Calculated properties

## Ni adatom on Ni-terminated δ-Ni2Si(100), unreconstructed surface, lowest-energy termination
r2SCAN results
remark: this method missed its lab check on pure metals' adatoms; a lower path may exist
migration energy perpendicular to [010]: 1.45 eV
Arrhenius activation energy for diffusion (formation + migration) at right angles to [010], stoichiometric material at 300 °C: 1.84 eV

## NiAl [Pm-3m], palladium diffusion by exchange with a vacancy, occupying the Al lattice site, associated with a missing Al atom
RPBE on r2SCAN geometries results
remark: not checked against measurements; an upper bound; activation energies built on it missed their lab check
migration barrier in all three dimensions: 2.00 eV
peak energy of the highest impurity–vacancy exchange step, measured from the most strongly bound impurity–vacancy pair: 0.89 eV

## Ru2Al3 [I4/mmm], ruthenium self-interstitial
RPBE results
remark: the same calculation in r2SCAN missed its lab check on diffusion in compounds; a lower path may exist; uses lower magnetic states in which it wasn't relaxed
in-plane migration energy Em (⊥ c): 0.29 eV
basal-plane diffusion activation energy Q, E_f + Em, stoichiometric composition at 300 °C: 6.01 eV
migration energy along the c axis: 0.30 eV
Ea of diffusion along [001], formation energy included, stoichiometric material at 300 °C: 6.02 eV

## bixbyite In2O3, interstitial calcium diffusion, path: the lowest for long-range travel, charge +2
r2SCAN results
remark: not checked against measurements
migration barrier: 1.41 eV
activation volume for migration (positive when the barrier increases with pressure): 6.0 Å3
minimum ∂Em/∂ε_biax over orientations, (001) plane, tensile strain positive: -155 meV/%
strain derivative of the migration barrier for biaxial strain in the (001) plane (tensile positive), maximum over orientations: 28 meV/%
minimum strain derivative of the migration barrier over orientations, uniaxial stress along [110] (tensile strain positive): -131 meV/%
largest (most positive) strain coefficient of the migration energy among orientations, under uniaxial tension along [110]: 60 meV/%